Simulation summary

1. amorphous Ga-Zn-O with Ga:Zn = 1:1, O atom (bonded to 1 Ga and 2 Zn; to 2 Ga and 1 Zn without the defect; 3.69 Å from the defect) at interstitial H (charge -1; as a hydroxyl; nearest metals Ga at 2.4 Å, Zn at 2.5 Å, Zn at 2.5 Å, Ga at 2.8 Å and Ga at 3.0 Å): r2SCAN (remark: such values missed their lab check; a learned potential made the glass; metals trap two of the electrons) ¹⁷O C_Q -3.36 MHz, quadrupole asymmetry parameter η 0.37
2. amorphous SiO2 with 1.4 free OH per nm², one impact of a neutral 5 eV O atom, incident along the normal, on a line that passes 0.34 Å from O 0.6 Å below the top and 1.46 Å from Si 1.2 Å below the top, slab at 0 K, at the moment of the greatest force on the projectile: r²SCAN molecular dynamics (remark: the total energy wasn't well conserved; one trajectory, not a mean; a learned potential made the glass) projectile kinetic energy E_k 1.84 eV
3. clean Si₀.₅Ge₀.₅(100)-p(2×2) with buckled dimers, C atom (bonded to H, 2 C and Ru; one of 8 alike) of intact adsorbed RuCp2, coverage 0.82 per nm²: r²SCAN+rVV10 (remark: one random arrangement of the alloy; partly dissociated, with a bond stretched by over 18%) d(C–H) 1.08 angstrom, C-C bond length (min) 1.42 angstrom, longest C–C bond length 1.43 angstrom, d(C–Ru) 2.25 angstrom, vertical position with respect to the top non-H surface atom prior to adsorption 2.6 angstrom
4. cubic rocksalt (B1) AlN with calcium and germanium substituting 16.7% and 16.7% of the cations, respectively, stress-free, one quasi-random Al32Ca8Ge8N48 cell: HSE06 on r²SCAN+rVV10 geometries (remark: not checked against measurements) valence band edge relative to the wurtzite VBM, with levels aligned at the anions 0.19 eV, shift of the conduction band minimum from its wurtzite-phase value, referenced to the anions 0.38 eV
5. Ta at the Σ9 (111)/(-1-15)[1-10] asymmetric tilt grain boundary in fcc Cu, one solute atom per 1.00 nm²: RPBE (remark: the same calculation in r2SCAN missed its lab check) segregation energy at the most stable site, relative to a substitutional site in bulk Cu (negative = favorable segregation) -0.35 eV
6. clean Ir(111), ordered monolayer of the carboxylic acid C13H23F3O2 (R-COOH → RCOO* + ½ H2, R = 12,12,12-trifluorododecyl): BEEF-vdW on rev-vdW-DF2 geometries (remark: not checked against measurements; a thicker slab probably binds a little more strongly; a small difference, which magnifies errors) grafting energy per additional molecule between grafting densities of 3.14 and 3.93 nm⁻² (negative = favourable) -1.2 eV, grafting energy per additional molecule between grafting densities of 3.93 and 4.49 nm⁻² (negative = favourable) -0.6 eV
7. Si(111) slab with every first-layer Si singly terminated by Cl, O atom (bonded to 2 Si of the surface; one of 2 alike) of reacted RuO4 (split into ClO2Ru (with Cl from the slab, on Si) and 2 × O (on Si)), coverage 0.87 per nm²: r²SCAN+rVV10 (remark: other products may be lower) distance from O to the nearest surface Si atom 1.61 angstrom, d_max(O–Si_surf) 1.67 angstrom, vertical position with respect to the top non-H surface atom prior to adsorption -1.6 angstrom
8. alpha-Al2O3 (R-3c), Mo on Al's site, charge +2, spin 1/2, about C1 symmetry, nucleus: Al with 6 O at 1.85 to 1.98 Å, 3.57 Å from the atom with the most spin: DD-PBE0 on HSE06 geometries e²qQ/h of ²⁷Al -1.76 MHz, Voronoi spin population of the atom 0.003 electrons
9. HfZrO₄ (Pc), nearest-neighbor Y_Zr–V_O pair, on the O site with 1 Hf + 2 Zr neighbours at a mean 2.11 Å, net spin 1 μB at charge +2 and 0 μB at charge +1: HISS (remark: such values missed their lab check) vertical emission energy for radiative capture of an electron by the defect in charge state +2 4.15 eV
10. beta-Si₃N₄ (P6₃/m), Rhᵢ, charge -2, spin 1/2, about C3h symmetry, nucleus: N with 3 Si at 1.73 to 1.74 Å, 6.0 Å from the atom with the most spin, mean of 6 alike: r²SCAN on HSE06 geometries (remark: this charge is never the stable one) ¹⁴N quadrupole coupling constant e²qQ/h -2.34 MHz, Voronoi spin population of the atom 0.003 electrons
11. indium dangling bond with two As neighbours and one O neighbour plus an added Cl atom, near an Al₂O₃/InAs(001) (In-terminated) interface, 0.5 Å into the InAs from interface 2, the lower cation-terminated (001) face of InAs against Al2O3: HSE06 (remark: one site in one model; the site was built around H, so may be tight; a lower structure may be missing; includes a wider rearrangement of the stack; not checked against measurements) energy gain on capture of a free Cl atom (positive if bound) without change of the charge state 0 2.68 eV
12. amorphous In-Ga-Zn oxide (In:Ga:Zn = 10:1:1), O atom (bonded to 3 In; 2.80 Å from the defect) at an O vacancy holding one H (charge +1; as H on metal; the missing O was bonded to 4 In; nearest metals In at 2.1 Å, In at 2.1 Å, In at 2.5 Å, In at 2.9 Å and Zn at 3.7 Å): r2SCAN (remark: not checked against measurements; a learned potential made the glass; without the cell's charged background, about 0.2 eV higher per unit of positive charge; with the core hole its sign may differ) ΔE_B(O 1s, initial state) with respect to the pristine-film O average 0.01 eV, initial-state oxygen 1s core-electron binding energy minus that of the same atom without the defect 0.13 eV
13. ZrSiO₄ (I4₁/amd), Li_Zr: HSE06 nearest-neighbour Li–O distance, charge state +1 1.80 angstrom, displacement of Li from the lattice site in charge state +1 0.79 angstrom, nearest-neighbour Li–O distance, charge state -1 1.97 angstrom, displacement of Li from the lattice site in charge state -1 0.40 angstrom, nearest-neighbour Li–O distance, charge state -3 2.16 angstrom, displacement of Li from the lattice site in charge state -3 0.03 angstrom
14. wurtzite GaN with Be on 8.33% of the cation sites and Sn on 8.33% of the cation sites, stress-free, one quasi-random Ga40Be4Sn4N48 cell, lowest unconstrained path found for polarization reversal in 48 formula units: HSE06 on r²SCAN+rVV10 geometries (remark: not checked against measurements) activation barrier for ferroelectric switching 103.6 meV per formula unit
15. m-ZrO₂, Nᵢ, net spin 1 μB at charge +4 and 0 μB at charge +3, in a metastable form at charge +3: DD-r²SCAN (remark: one charge is never the lowest (negative U); the host also self-traps holes; such barriers missed their lab check, and real ones can be far lower) classical hole capture barrier at charge +3 from the configuration coordinate diagram 0.05 eV, Marcus barrier for hole capture in charge state +3 0.05 eV
16. LaCl₃ in its bulk form (P63/m), etch reaction LaCl3(s) + DME(g) → LaCl3(DME)(g) (DME = 1,2-dimethoxyethane): rev-vdW-DF2//r²SCAN+rVV10 (remark: only r2SCAN+rVV10 has a lab check's verdict) overall reaction energy per removed atom 1.46 eV
17. Y/H co-substituted polar orthorhombic HfO₂, Y at 6.25% of the cation sublattice and H at 3.12% of the anion sublattice, stress-free, one quasi-random Hf30Y2O62H2 cell: HSE06 (remark: not checked against measurements) cell length a 5.253 angstrom, b-axis lattice parameter 5.048 angstrom, unit-cell dimension along the c axis 5.082 angstrom
18. elementary step AlHCl₂* → AlCl₂* + H* on the Al/Cu-terminated η2-CuAl(001) surface, with cell axes ordered b < c < a: RPBE//rev-vdW-DF2 activation energy from the adsorbed reactant 0.80 eV, transition-state energy referenced to the vapor-phase reactant -0.50 eV
19. m-HfO₂, nearest-neighbor S_O–Cuᵢ pair, charge 0, spin 1/2, on the O site with 3 Hf at a mean 2.08 Å, about C1 symmetry, nucleus: Hf with 7 O at 2.08 to 2.28 Å and 1 Cu at 2.65 Å, 2.65 Å from the atom with the most spin: DD-PBE0 on HSE06 geometries (remark: this charge is never the stable one) Voronoi spin population of the atom 0.166 electrons
20. amorphous TiSi₂O₆ network, reaction Si-O + H2O → Si-OH + H-O of one molecule with one Si-O bond, at one 1.61 Å bond picked for a low transition state, with the attacked Si bonded to 4 O, and the leaving O to 1 Si and 2 Ti at angles of 111° and 138° to the bond: transition-state theory on r²SCAN+rVV10 (remark: not checked against measurements; a learned potential made the glass; other bonds change too; may be several orders of magnitude too high; the search is unsure in glasses with a metal; includes the molecule's move from another atom, where it may react more easily; the attacked bond doesn't fully break; no tunnelling or back reaction) log10 rate coefficient (s⁻¹, molecule already at the bond, 25 °C) -2.8
21. rutile SnO₂ (P4₂/mnm), Ca_Sn, charge -1, spin 1/2, about Cs symmetry, nucleus: Sn with 6 O at 2.05 to 2.07 Å, 4.72 Å from the atom with the most spin, mean of 2 alike: DD-PBE0 on HSE06 geometries Voronoi spin population of the atom 0.000 electrons
22. gaseous W(C9H14N2)(CO)5 (C9H14N2 has SMILES C=CCN1[C-]=[N+](CC=C)CC1), from the crystal with space group P21/c, 4 formula units per primitive cell: rev-vdW-DF2 molecular dipole moment 8.68 D, lowest harmonic vibrational frequency 20 1/cm, average tungsten–carbon bond length 2.075 angstrom
23. an extra Ca atom in borosilicate glass with four B to 15 Si, charge 0, mean over cells' lowest sites: r2SCAN (remark: this method missed its lab check; the glass is a bond-switching model) nearest-neighbour distance from Ca 2.10 angstrom
24. ZrSi₂ (Cmcm), Mn_Si, the lowest of the inequivalent sites: r2SCAN (remark: not checked against measurements) dissolution energy of Mn with elemental bulk Mn and Si as reference states 0.62 eV